| Crystal | Space group | System | Method | Remark | Work function [eV] |
|---|---|---|---|---|---|
| Mg-Sc-Ir compound MgSc₃Ir₂ | - | (110) surface slab, ca. 9 Å thick, in the ordered crystal's own setting, outermost Ir sites occupied by Pt | vdW-DF3-opt2 | - | 3.85 |
| tantalum molybdenum carbide (Ta₄MoC₄) | I4/m | (100) facet, 6.9 Å thick | GGA-PBEsol | - | 3.78 |
| palladium telluride (Pd₃Te₂) | Cmcm | (110) facet, 11.1 Å thick | GGA-PBEsol | - | 4.71 |
| yttrium palladium silicide (YPd₂Si) | Pnma | (100) facet, 10.9 Å thick | r²SCAN | - | 4.45 |
| Pd-Cu compound Pd₇Cu₅ | C2/m | (100) facet, 10.8 Å thick | r2SCAN+SOC | - | 4.94 |
| cesium sodium antimonide (CsNaSb) | I4/mmm | (100) facet, 10.9 Å thick | GGA-PBEsol | - | 2.48 |
| Fe-Rh-Pt compound FeRh₂Pt | I-4m2 | (100) facet, 3.8 Å thick | GGA-PBEsol | - | 5.10 |
| Mg-Rh-Cu compound Mg₄Rh₃Cu | I4/mmm | (100) facet, 4.4 Å thick | HSE06 | doubtful | 3.89 |
| Sr₂Ca₂SbBiO(100) slab | I4mm | 11.9 Å thick | vdW-DF3-opt2 | - | 3.38 |
| niobium vanadium boride (NbVB) | I4/mmm | (100) facet, 6.6 Å thick | r2SCAN+D3(BJ) | - | 3.86 |
| Y-Rh-Ni-In compound Y₃Rh₂NiIn₃ | P-62m | (10-10) facet, 6.4 Å thick | r2SCAN+rVV10 | - | 3.33 |
| Fe-Co-Ni compound Fe₃CoNi | P4mm | (110) facet, 6.9 Å thick | r²SCAN | - | 4.57 |
| zirconium aluminum molybdenum nitride (ZrAlMoN₃) | I4mm | (110) facet, 8.6 Å thick | GGA-PBEsol | - | 3.08 |
| Mg-Ir-Cu compound Mg₄IrCu₂ | - | (0001) surface slab, ca. 14 Å thick, in the ordered crystal's own setting, outermost Mg sites occupied by Al | v2-sregTM | - | 4.48 |
| Ti-Fe-Ir compound Ti₂FeIr | Fm-3m | (110) facet, 8.5 Å thick | rMS-RPBEl | doubtful | 4.26 |
| Ca-Rh-Ga compound CaRhGa₃ | I4mm | (100) facet, 12.6 Å thick | GGA-PBEsol | doubtful: the cell's symmetry or starting geometry may have kept it from a lower structure | 3.69 |
| ordered Hf₀.₅Zr₀.₅N(010) slab | C2/m | 7.9 Å thick | GGA-PBEsol | - | 3.90 |
| Mo-Cu compound MoCu₄ | I4/mmm | (110) facet, 5.4 Å thick | GGA-PBEsol | - | 4.58 |
| cobalt rhenium oxide (CoRe₂O₈) | P-3m1 | 2D form, 1 ML | rev-vdW-DF2 | - | 7.00 |
| Cr3Ru | P4/mmm | (110) surface, 8.0 Å film | r2SCAN+rVV10 | doubtful: the run may have ended in a false, metastable or unconverged electronic or spin state | 4.53 |
| Ti3Cu2 | I4/mmm | (110) surface, 4.3 Å film | HISS | - | 4.34 |
| Sc6Ag5Sn | Immm | (001) surface, 7.2 Å film | rev-vdW-DF2 | - | 3.78 |
| TiPo(10-10) slab | P6₃/mmc | 12.9 Å thick | GGA-PBEsol | - | 3.94 |
| Au-Ni-Sn compound AuNi₃Sn₃ | Cm | (010) facet, 10.0 Å thick | EV93 | - | 3.97 |
| Ag-Cu compound AgCu₂ | P-3m1 | (11-20) facet, 4.0 Å thick | SG4 | - | 4.27 |
| hafnium titanium chromium carbide (Hf₂TiCrC₄) | C2/m | (010) facet, 6.3 Å thick | HSE12s | doubtful | 3.28 |
| barium gold germanide (BaAu₃Ge) | I4mm | (100) facet, 11.9 Å thick | HSE06 | - | 3.78 |
| BaIr4Ge6 | I-42m | (001) surface, 9.0 Å film | GGA-PBEsol | - | 4.19 |
| La2PdGa10 | - | (101) film, about 13 Å thick (on the ordered crystal's own axes), with In for the outermost Ga | GGA-PBEsol | - | 4.02 |
| ScNiSn | - | (100) film, about 10 Å thick, with Ge for the outermost Sn | HSE06 | - | 4.35 |
| Ba₄TeI₄(010) slab | C2/m | 7.3 Å thick | HSEsol | - | 2.04 |
| TaHf₂S₄Se₂ | C2/m | 2D form, 4-layer stack | vdW-DF-cx | - | 5.28 |